Computed values

formula, system, theory, remark, result
amorphous 1:3:6 indium-gallium-zinc oxide, "O atom (bonded to 2 Ga and 2 Zn; 3.67 Å from the defect) at interstitial H (charge -1; as a hydroxyl; nearest metals Ga at 2.5 Å, Zn at 2.5 Å, In at 3.0 Å, In at 3.0 Å and Ga at 3.0 Å)", LAK on r2SCAN geometries, "such values missed their lab check; a learned potential made the glass; it may ionize in a larger cell; metals trap two of the electrons, and in HSE06 such forms are almost never as stable as charge +1", C_Q (e²qQ/h) of ¹⁷O 1.90 MHz
amorphous Ga-Zn oxide (Ga:Zn = 2:1), "O atom (bonded to 3 Ga at 1.86 to 1.91 Å), defect-free, quenched sample 7", r2SCAN, such values missed their lab check; a learned potential made the glass, C_Q (e²qQ/h) of ¹⁷O 5.04 MHz; asymmetry parameter of the nuclear quadrupole interaction 0.20
amorphous ternary oxide containing gallium and zinc in a mole ratio of 1 to 5, "O atom (bonded to 2 Ga and 1 Zn at 1.83 to 1.95 Å), defect-free, quenched sample 3", HSE06 on r2SCAN geometries, such values missed their lab check; a learned potential made the glass, C_Q (e²qQ/h) of ¹⁷O 4.43 MHz
amorphous 10:1:1 indium-gallium-zinc oxide, "O atom (bonded to 4 In; 2.28 Å from the defect) at an O vacancy (charge +2; the missing O was bonded to 4 In; nearest metals In at 2.2 Å, In at 2.4 Å, In at 2.7 Å, In at 2.8 Å and In at 3.5 Å)", HSE06 on r2SCAN geometries, "such values missed their lab check; a learned potential made the glass; the sign means little, as η is near 1", C_Q (e²qQ/h) of ¹⁷O -1.81 MHz
amorphous 3:1:1 indium-gallium-zinc oxide, "O atom (bonded to 2 In, 1 Ga and 1 Zn; 2.65 Å from the defect) at an O vacancy holding one H (charge +1; as H on metal; the missing O was bonded to 1 In and 2 Ga; nearest metals Ga at 1.9 Å, Ga at 2.2 Å, In at 2.8 Å, In at 3.4 Å and In at 3.5 Å)", r2SCAN, such values missed their lab check; a learned potential made the glass, C_Q (e²qQ/h) of ¹⁷O -2.62 MHz; asymmetry parameter of the nuclear quadrupole interaction 0.18
amorphous 1:2:1 indium-gallium-zinc oxide, "O atom (bonded to 1 In, 2 Ga and 1 Zn; 3.53 Å from the defect) at an O vacancy (charge +2; the missing O was bonded to 2 Ga and 1 Zn; nearest metals Ga at 1.9 Å, Zn at 2.3 Å, Ga at 2.6 Å, Zn at 3.2 Å and Zn at 3.2 Å)", LAK on r2SCAN geometries, such values missed their lab check; a learned potential made the glass, C_Q (e²qQ/h) of ¹⁷O 3.49 MHz
amorphous In-Ga oxide (In:Ga = 1:5), "O atom (bonded to 1 In and 2 Ga; 3.12 Å from the defect) at an O vacancy with one H 4.1 Å away (charge +1; as H on metal; the missing O was bonded to 3 Ga; the metals nearest to the vacant site are Ga at 2.2 Å, Ga at 2.6 Å, Ga at 2.9 Å, Ga at 3.1 Å and Ga at 3.1 Å)", LAK on r2SCAN geometries, such values missed their lab check; a learned potential made the glass, C_Q (e²qQ/h) of ¹⁷O 5.48 MHz
amorphous In-Zn oxide (In:Zn = 2:1), "O atom (bonded to 2 In and 2 Zn; 2.88 Å from the defect) at an O vacancy holding one H (charge -1; as H on metal; the missing O was bonded to 3 In; nearest metals In at 1.8 Å, In at 2.0 Å, In at 3.0 Å, In at 3.5 Å and Zn at 3.5 Å)", LAK on r2SCAN geometries, "such values missed their lab check; a learned potential made the glass; it may ionize in a larger cell; metals trap two of the electrons, and in HSE06 such forms are almost never as stable as charge +1; includes a lasting rearrangement of the glass; the sign means little, as η is near 1", C_Q (e²qQ/h) of ¹⁷O -2.19 MHz
amorphous 1:4:1 indium-gallium-zinc oxide, "O atom (bonded to 1 In, 1 Ga and 1 Zn; 3.73 Å from the defect) at an O vacancy (charge 0; the missing O was bonded to 1 In and 2 Ga; nearest metals Ga at 1.8 Å, In at 1.8 Å, Ga at 2.6 Å, Ga at 3.3 Å and Ga at 3.3 Å)", HSE06 on r2SCAN geometries, such values missed their lab check; a learned potential made the glass, C_Q (e²qQ/h) of ¹⁷O -4.06 MHz
amorphous 2:1:2 indium-gallium-zinc oxide, "O atom (bonded to 3 In; to 3 In and 1 Zn without the defect; 3.95 Å from the defect) at an O vacancy (charge +2; the missing O was bonded to 3 In; nearest metals In at 2.3 Å, In at 2.4 Å, In at 2.5 Å, Zn at 3.2 Å and In at 3.4 Å)", LAK on r2SCAN geometries, such values missed their lab check; a learned potential made the glass; includes a lasting rearrangement of the glass, C_Q (e²qQ/h) of ¹⁷O 3.10 MHz
amorphous ternary oxide containing indium and zinc in a mole ratio of 1 to 2, "O atom (bonded to 2 In and 2 Zn; 3.96 Å from the defect) at an O vacancy with two H 4.1 and 4.2 Å away (charge 0; as two H on metals; the missing O was bonded to 4 In; the metals nearest to the vacant site are In at 2.3 Å, In at 2.6 Å, In at 2.6 Å, In at 2.8 Å and Zn at 3.0 Å)", HSE06 on r2SCAN geometries, such values missed their lab check; a learned potential made the glass, C_Q (e²qQ/h) of ¹⁷O -2.49 MHz
amorphous ternary oxide containing gallium and zinc in a mole ratio of 5 to 1, "O atom (bonded to 2 Ga and 1 Zn; 3.94 Å from the defect) at interstitial H (charge +1; as a hydroxyl; nearest metals Ga at 2.5 Å, Ga at 2.5 Å, Ga at 2.8 Å, Zn at 3.1 Å and Zn at 3.3 Å)", LAK on r2SCAN geometries, such values missed their lab check; a learned potential made the glass, C_Q (e²qQ/h) of ¹⁷O 6.23 MHz
amorphous In-Ga-Zn oxide (In:Ga:Zn = 5:1:6), "O atom (bonded to 4 In; 3.01 Å from the defect) at interstitial H (charge -1; as a hydroxyl; nearest metals In at 2.6 Å, In at 2.6 Å, In at 2.6 Å, Ga at 2.7 Å and Zn at 2.9 Å)", HSE06 on r2SCAN geometries, "such values missed their lab check; a learned potential made the glass; it may ionize in a larger cell; metals trap two of the electrons, and in HSE06 such forms are almost never as stable as charge +1; includes a lasting rearrangement of the glass", C_Q (e²qQ/h) of ¹⁷O 3.14 MHz
amorphous In-Zn oxide (In:Zn = 1:5), "O atom (bonded to 1 In and 3 Zn; 3.65 Å from the defect) at interstitial H (charge -1; as H on metal; nearest metals Zn at 1.7 Å, Zn at 1.7 Å, Zn at 2.9 Å, Zn at 3.1 Å and Zn at 3.2 Å)", HSE06 on r2SCAN geometries, such values missed their lab check; a learned potential made the glass; usually not the lowest form at this charge, C_Q (e²qQ/h) of ¹⁷O -2.71 MHz
amorphous In-Ga oxide (In:Ga = 1:2), "O atom (bonded to 2 In and 1 Ga; 3.37 Å from the defect) at interstitial H (charge -1; as a hydroxyl; nearest metals Ga at 2.3 Å, Ga at 2.5 Å, Ga at 2.5 Å, Ga at 2.6 Å and In at 3.0 Å)", r2SCAN, "such values missed their lab check; a learned potential made the glass; metals trap two of the electrons, and in HSE06 such forms are almost never as stable as charge +1; includes a lasting rearrangement of the glass", C_Q (e²qQ/h) of ¹⁷O -2.38 MHz; asymmetry parameter of the nuclear quadrupole interaction 0.47
amorphous In-Ga-Zn oxide (In:Ga:Zn = 2:3:1), "O atom (bonded to 1 In and 2 Ga at 1.84 to 2.23 Å), defect-free, quenched sample 6", HSE06 on r2SCAN geometries, such values missed their lab check; a learned potential made the glass, C_Q (e²qQ/h) of ¹⁷O 5.62 MHz